First-principles data

| compound | space group | case | method | remark | result |
|---|---|---|---|---|---|
| WRu2Co | Pmm2 | - | SOGGA | - | cell volume per atom 13.0 A^3/atom |
| Cu1 Si1 Ti1 | No. 194 | - | SevenNet-0 (machine-learned potential) | without LO-TO splitting | highest phonon wavenumber at q = 0 (without LO–TO splitting) 326 1/cm |
| Mg2Zn3O5 | Imm2 | -1.5% biaxial strain in the (001) plane | PBEsol | - | cell volume per atom 11.8 A^3/atom |
| Co1 H6 Na1 Rb2 | No. 164 | - | BEEF-vdW | - | cell volume per atom 17.2 A^3/atom |
| Cd1 F6 Mn1 Pb1 | No. 149 | - | PET-OMat-S (machine-learned potential) | - | Voigt–Reuss–Hill shear modulus 20.12 GPa; Young's modulus E in the Hill approximation 54.16 GPa; single-crystal elastic constant C11 95.33 GPa; single-crystal elastic constant C12 54.50 GPa; single-crystal elastic constant C13 49.07 GPa; single-crystal elastic constant C33 57.65 GPa |
| As4 Be1 Si2 Zn1 | No. 82 | - | PBEsol | - | cell volume per atom 20.1 A^3/atom |
| Nb1 Se2 Te2 Zr1 | No. 12 | - | rVV10 | - | crystal density 6.118 g/cm3; ⟨d_NN⟩ 2.736 angstrom; cell parameter a 14.66 angstrom; lattice parameter b 3.750 angstrom; lattice constant c 6.511 angstrom; ∠(a, c) of the conventional cell 115.0 ° |
| Al5 Sr2 Zn3 | No. 115 | - | r2SCAN | - | ΔH_f -0.28 eV per atom |